We ran B2GP-PLYP-D3(BJ)//ωB97X-D3(BJ) on the gas-phase dissociative ionization e⁻ + AuMe(CO) → Au(CO)⁺ + CH3 + 2 e⁻ (remark: not checked against measurements) and found that its thermochemical threshold E$_{th}$(0 K) is 11.06 eV.
We ran B2GP-PLYP-D3(BJ)//ωB97X-D3(BJ) on the gas-phase ion-pair formation e⁻ + BH2(vinyl) → BH2⁺ + C2H3⁻ + e⁻ (remark: not checked against measurements) and found that its thermochemical threshold E$_{th}$(0 K) is 12.57 eV.